First-principles data

## the reaction cyclo[CCCH(O)CHCH]* → CHCHCCCHO* on Mo(321)
harmonic transition-state theory on RPBE//rev-vdW-DF2 results
log10(kf/s⁻¹) at 200 °C: 8.9
log10(kf/s⁻¹) at 300 °C: 9.7
log10(kf/s⁻¹) at 400 °C: 10.2
log10(k_rev/s⁻¹) at 300 °C: 5.8

## surface reaction Rh(CH3C(O)CHC(CH2)O)(C2H4)2* = Rh(C2H4)2* + CH3C(O)CHC(CH2)O* at Rh(111)
harmonic transition-state theory on optB88-vdW//rev-vdW-DF2 results
remark: the same calculation in rev-vdW-DF2 missed its lab check on barriers
log10(kf/s⁻¹) at 200 °C: 9.7
log10(kf/s⁻¹) at 300 °C: 10.4
log10(kf/s⁻¹) at 400 °C: 10.9
log₁₀(k_−1/s⁻¹), reverse step, per site with θ = 1 for each reacting adsorbate, T = 300 °C: 9.4

## dissociation of adsorbed CH3C(CH)CC(CH)CH3 into adsorbed CH3C(C)CC(CH)CH3 and H on Ru(10-11)
harmonic transition-state theory on rev-vdW-DF2 results
remark: this method missed its lab check on barriers
log10(kf/s⁻¹) at 200 °C: 8.2
log10(kf/s⁻¹) at 300 °C: 9.1
log10(kf/s⁻¹) at 400 °C: 9.8
log₁₀(k_−1/s⁻¹), reverse step, per site with θ = 1 for each reacting adsorbate, T = 300 °C: 5.3

## CH2CHCH2* + O* → CH2CCH2* + OH* on Ir(211)
harmonic transition-state theory on rev-vdW-DF2 results
remark: this method missed its lab check on barriers; a much lower path may exist
log10 of the forward rate constant in s⁻¹ at 200 °C, per site at unit coverages: -9.4
log10 of the forward rate constant in s⁻¹ at 300 °C, per site at unit coverages: -5.7
log10 of the forward rate constant in s⁻¹ at 400 °C, per site at unit coverages: -3.0
log₁₀(k_−1/s⁻¹), reverse step, per site with θ = 1 for each reacting adsorbate, T = 300 °C: -1.7